Computed values

Mo at the Ir(111)/bcc Ta(110) coincidence interface, area per solute 0.77 nm², surface cell ratio 6:5, relative rotation 19.5°, residual Ta strain 0.8% / -1.3% / DFT-r2SCAN (remark: not checked against measurements; an idealized interface, with no sites tried inside the Ta; the conductor would break within itself first) / solute free-surface segregation energy, Ir fracture surface vs bulk Ir substitutional site (negative if favourable) -0.36 eV